First-principles data

* germanium (Ge), N substitutional, at the measured lattice, charge -1, atom: Ge with 3 Ge at 2.46 to 2.47 Å and 1 N at 3.05 Å, 3.1 Å from the defect: HSE06 ΔSCF on r2SCAN geometries (remark: such values missed their lab check; one k-point can split like atoms by about 0.3 eV) binding-energy shift of the Ge 2p photoemission peak from its position in the defect-free material -1.09 eV
* bare (110) face of tungsten, reaction MoF6 → MoF5* + F* at a full inhibitor layer of pyridine (bound by pyridine → C5H4N* + ½ H2; 4.7 per nm²), less one molecule per cell,, cell footprint 1.48 nm², gas pressure set to 10 Pa: transition-state theory on r2SCAN+rVV10 (remark: not checked against measurements; from a constrained structure, not a true saddle; the adsorbed precursor is ionized, so this holds only at about one per cell; the inhibitors move aside, over an unknown barrier; the rate leaves out the wait in a deeper state, so may be far too fast; the top may be a constrained point on the way into the layer; with estimated vibrations) log10 of the net rate per site in s⁻¹ at 250 °C, ignoring competing reactions 4.2, log10 of the net rate per site in s⁻¹ at 400 °C, ignoring competing reactions 4.1, log10 of the net rate per site in s⁻¹ at 550 °C, ignoring competing reactions 4.1
* alpha-aluminum oxide, O self-interstitial paired with a C dopant on an Al site, charge-state-specific ground-state geometry: HSE06 (remark: not checked against measurements) transition level (+1/-1) above E_v 3.00 eV, pressure coefficient of ε(+1/-1) − E_V 17 meV/GPa, pressure derivative of the (+1/-1) level depth below the conduction-band minimum 34 meV/GPa
* rutile TiO2 with 2 In for Ti and 2 Ta for Ti in 8 formula units, lowest arrangement found, stress-free, space group Ima2, the ideal rutile cell's axes a ≤ b, single domain at 0 K and fixed strain: PBEsol (remark: the same calculation in r2SCAN+rVV10 missed its lab check; undoped rutile TiO2 comes out much too soft) dielectric constant along b between fields of ±1 MV/cm 89.3, b-axis polarization induced by an electric field of 1 MV/cm 7.82 μC/cm², energy storage density at 1 MV/cm along b 3.69 J/cm³
* a single Ag adatom on monolayer MoS2: PBEsol (remark: the same calculation in r2SCAN+rVV10 missed its lab check on barriers) E_a for hopping along the fast-diffusion direction 0.075 eV
* amorphous 2:1:1 indium-gallium-zinc oxide, Zn atom (bonded to 5 O at 1.95 to 2.44 Å), defect-free quenched configuration #2: HSE06 on r2SCAN geometries (remark: such values missed their lab check; a learned potential made the glass; the sign means little, as η is near 1) ⁶⁷Zn quadrupolar coupling constant C_Q 26.8 MHz
* the reaction star-C4* → CCC* + C* on Si-terminated MnP-type RhSi(011) (axes b < a < c), star-C4: three bare carbon atoms around a fourth: harmonic transition-state theory on RPBE//rev-vdW-DF2 log10 k_fwd (s⁻¹) at 200 °C 3.7, log10 k_fwd (s⁻¹) at 300 °C 5.4, log10 k_fwd (s⁻¹) at 400 °C 6.6, log10 k_b (s⁻¹ per site, unit coverages) at 300 °C 0.9
* H interstitial near the Si(001) interface with Si3N4, 2.1 Å on the Si side of interface 1, coordinated by 1 Si at charge +1 and by 1 Si at charge -1: HSE06 (remark: one site in one model; its depth differs with its charge; this method missed its lab check; includes rebonding) vertical (Franck–Condon) transition level from charge state 0 to +1, above E_V of Si 0.32 eV, Franck-Condon shift in the final state of the 0 → +1 charge transition 0.33 eV, mass-weighted distortion ΔQ (+1/0) 7.4 amu^½ Å
* SiF3CH3(ads) → SiF2CH3(ads) + F(ads) on Si-terminated tetragonal MoSi2(112): harmonic transition-state theory on RPBE//rev-vdW-DF2 log10 k_b (s⁻¹ per site, unit coverages) at 300 °C -5.4, log10 of the probability of reaction per surface impingement from the gas at 300 °C -16.2
* Mo(110)-(2×1) with 0.5 ML of O in threefold hollow sites, C atom (bonded to 2 C, and to 3 Mo of the surface; one of 2 alike) of intact adsorbed 3-hexyne, adsorbed at a surface density of 0.89 × 10¹⁴ per cm²: r2SCAN ΔSCF on r2SCAN+rVV10 geometries (remark: its lab check passed, but had no case like this; a bond of the surface opens) binding energy E_b of the carbon 1s level with respect to the Fermi energy after calibration to one experimental line 283.57 eV
* H_i defect in amorphous In-Ga-Zn oxide, cation ratio In:Ga:Zn = 1:2:1, q = +1, H attached to an O that binds Ga at 1.96 Å, Ga at 2.11 Å and In at 2.39 Å, with the second-nearest O 2.23 Å from H: r2SCAN (remark: a learned potential made the glass; this method's wavenumbers just missed their lab check) harmonic vibrational frequency of the O-H stretch 3551 cm^-1, r(O–H) 0.977 angstrom, net Bader charge of H 0.60 e
* SiI2(CH3)2 adsorbed on the Cu(111) surface: optB88-vdW//rev-vdW-DF2 (remark: the same calculation in rev-vdW-DF2 missed its lab check on binding energies) adsorption Gibbs free energy ΔG_ads(T, p) at T = 200 °C and p = 10 Pa, harmonic approximation 0.44 eV, adsorption Gibbs free energy ΔG_ads(T, p) at T = 300 °C and p = 10 Pa, harmonic approximation 0.69 eV, adsorption Gibbs free energy ΔG_ads(T, p) at T = 400 °C and p = 10 Pa, harmonic approximation 0.95 eV
* [Pb(CH2N5)(H2O)4]⁺ in aqueous solution, roughly square pyramidal, singlet, ligand bound by 1 ring N; ligand, in any protonation state: 5-aminotetrazolate: ωB97M-V/SMD//B3LYP-D4 with no outer waters Wiberg bond order of the Pb–N(ring) bond 0.38, smallest Wiberg bond order among the Pb–OH2 bonds 0.20, max. WBI(Pb–OH2) 0.22
* complexation reaction [MoO2(C2O4)(H2O)2] + C2H2O4 → [MoO2(C2HO4)2(H2O)2] in water, ligand, in any protonation state: oxalate: ωB97M-V/SMD//B3LYP-D4 with no outer waters (remark: not checked against measurements, and ωB97M-V/SMD's mean absolute error on binding constants is 8.1 log units) common logarithm of the reaction equilibrium constant at 25 °C -4.3, standard-state reaction Gibbs free energy (25 °C) 24.5 kJ/mol
* one H trapped in an O vacancy in amorphous In2O3, mean over 8 sites with 3 In around the site, Fermi level at the conduction band minimum, against ½O2 and ½H2: HSE06 (remark: a learned potential made the glass; not checked against measurements) defect formation energy, q = +1 2.24 eV
* structurally rearranged OH-functionalized amorphous InGaZnO4 surface following OH-to-Br ligand exchange at 5.2 nm⁻², removal of one surface atom as ZnBr2(g), surface unit cell of 1.16 nm²: RPBE//r2SCAN+rVV10 (remark: not checked against measurements; a rebuilt layer, which a real surface needn't reach; an upper bound; one patch of a glass that a learned potential made) lowest removal energy found among the sites, with any ligands supplied by the surface 0.54 eV
* Si(100)-(2×1), with one OH and one H on each dimer, and every OH on the same side of the row, band of the symmetric Si-O stretch of O bonded to two Si (mixed with the symmetric Si-C stretch of CH3 bonded to Si; motion of the slab's own bonds; one mode per cell) at the reacting site after the step O-H* + SiMe3(NMe2) → O-SiMe3* + HNMe2, 1.2 nm² cell: r2SCAN+rVV10 (remark: the product may have lower forms) average length of the stretching bonds 1.650 angstrom, Cartesian harmonic force constant k coupling the two atoms along their bond 22.7 eV/Å², participation of the named motion in the band 45 %
* gas-phase dissociative ionization e⁻ + GeMe3F → GeMe3⁺ + F + 2 e⁻: PBE0-D3(BJ)//ωB97X-D3(BJ) (remark: not checked against measurements) thermodynamic threshold energy at 0 K 11.87 eV
* unsupported 2-cation-layer ZrO2 (001) slab cleaved from the centrosymmetric orthorhombic Pbcn phase, hkl relative to a 5.0 Å × 5.6 Å × 5.2 Å cell, unpassivated: one-shot HSE06 on r2SCAN+rVV10 orbitals and geometries (remark: not checked against measurements) E_rel of the parent crystal (reference: bulk monoclinic P21/c) 108.6 meV per cation
* an O vacancy with added H near the interface of amorphous Al2O3 on amorphous In3GaZn2O8, 1.3 Å into the amorphous Al2O3 from interface 1: HSE06 (remark: one site in one model; the passivant doesn't stay bonded at the defect; its depth differs with its charge) total spin magnetization in charge state +3 0.00 Bohr magnetons, length of the shortest bond formed by the H atom, with O, charge state +3 0.963 angstrom, IAO atomic charge of H for the defect in charge state +3 0.42 e
* CH2CHCC(ads) on CoAl(110) with Al/Co termination: rev-vdW-DF2 nearest-neighbour C_ads–Co_surf distance 1.82 angstrom, nearest-neighbour C_ads–Al_surf distance 2.22 angstrom, nearest-neighbour H_ads–Co_surf distance 1.70 angstrom, maximum C-C bond length within the adsorbate 1.43 angstrom, d_max(C-H) within the adsorbate 1.19 angstrom
* isolated system of one neutral technetium atom and one neutral antimony atom, lowest-energy electronic solution found: scalar-relativistic r2SCAN energy of the next electron configuration found above the lowest at 1.4 Å separation 0.20 eV, energy of the next electron configuration found above the lowest at 1.5 Å separation 0.39 eV, energy of the next electron configuration found above the lowest at 1.6 Å separation 0.20 eV, energy of the next electron configuration found above the lowest at 1.8 Å separation 0.04 eV, energy of the next electron configuration found above the lowest at 2 Å separation 0.02 eV, energy of the next electron configuration found above the lowest at 2.2 Å separation 0.20 eV
* Y2MgGe2 (space group P4/mbm), crystal structure from r2SCAN: r2SCAN with spin–orbit coupling ⟨v_F⟩ 5.17 ×10⁵ m/s
* undercoordinated Si atom with three O neighbours near the interface in model 4 of SiO2 on Si(001), 3.3 Å from interface 1 on the amorphous SiO2 side: TASK (remark: one site in one model; its depth differs with its charge; the same calculation in HSE06 missed its lab check) disproportionation energy U_eff for 2 D^q → D^(q+1) + D^(q−1), q = 0 1.56 eV